Task: estimate the PBEsol+DMFT result for orthorhombic Ta$_{5}$Ru in Cmmm ([010], [100] shear strain component = +4.5%).
Answer: largest long-lived d-shell local moment in the paramagnetic state 0.025 μB, largest instantaneous d-shell moment m$_{inst}$ 1.524 μB and mass enhancement factor 1.014

Task: estimate the PBEsol+DMFT result for monoclinic Ni$_{6}$PtPd in Cm.
Answer: largest long-lived d-shell local moment in the paramagnetic state 0.402 μB, largest instantaneous d-shell moment m$_{inst}$ 1.052 μB and mass enhancement factor 2.217

Task: estimate the PBEsol+DMFT result for orthorhombic MnFePdNi$_{5}$ in Amm2.
Answer: largest long-lived d-shell local moment in the paramagnetic state 3.649 μB and largest instantaneous d-shell moment m$_{inst}$ 3.786 μB

Task: estimate the PBEsol+DMFT result for Zr2CrRh in Cmmm.
Answer: largest long-lived d-shell local moment in the paramagnetic state 1.266 μB, largest instantaneous d-shell moment m$_{inst}$ 2.341 μB and mass enhancement factor 1.878

Q: What does PBEsol+DMFT give for orthorhombic CoRh in Pnma?
A: The largest long-lived d-shell local moment in the paramagnetic state is 0.876 μB, the largest instantaneous d-shell moment m$_{inst}$ is 1.699 μB and the mass enhancement factor is 2.000.

Q: What does PBEsol+DMFT give for tetragonal CaMgFeGa$_{2}$ in P4/mmm (remark: not the ground state)?
A: The largest long-lived d-shell local moment in the paramagnetic state is 0.342 μB, the largest instantaneous d-shell moment m$_{inst}$ is 1.717 μB and the mass enhancement factor is 1.323.

Q: What does PBEsol+DMFT give for tetragonal HfMn$_{2}$Zn$_{3}$ in P4/mmm (in the HfTi$_{2}$Zn$_{3}$ lattice)?
A: The largest long-lived d-shell local moment in the paramagnetic state is 3.411 μB and the largest instantaneous d-shell moment m$_{inst}$ is 3.555 μB.

Q: What does PBEsol+DMFT give for PbCrS2 in P4/nmm?
A: The largest long-lived d-shell local moment in the paramagnetic state is 3.628 μB and the largest instantaneous d-shell moment m$_{inst}$ is 3.789 μB.

Task: estimate the PBEsol+DMFT result for trigonal Ba$_{3}$FeSn$_{2}$O$_{9}$ in P$\bar{3}$m1 (uniaxial strain ∥ [11$\bar{2}$0]: +1.6%, transverse dimensions constant).
Answer: largest long-lived d-shell local moment in the paramagnetic state 3.965 μB and largest instantaneous d-shell moment m$_{inst}$ 4.098 μB

Task: estimate the PBEsol+DMFT result for cubic Fe$_{6}$PtNi in Fm$\bar{3}$m.
Answer: largest long-lived d-shell local moment in the paramagnetic state 1.774 μB, largest instantaneous d-shell moment m$_{inst}$ 2.384 μB and mass enhancement factor 4.063

Q: What does PBEsol+DMFT give for IrNi3Cu3 in I4mm?
A: The largest long-lived d-shell local moment in the paramagnetic state is 0.330 μB, the largest instantaneous d-shell moment m$_{inst}$ is 1.031 μB and the mass enhancement factor is 1.924.

Q: What does PBEsol+DMFT give for LaCo2Zn2 in I4/mmm?
A: The largest long-lived d-shell local moment in the paramagnetic state is 0.343 μB, the largest instantaneous d-shell moment m$_{inst}$ is 1.433 μB and the mass enhancement factor is 1.554.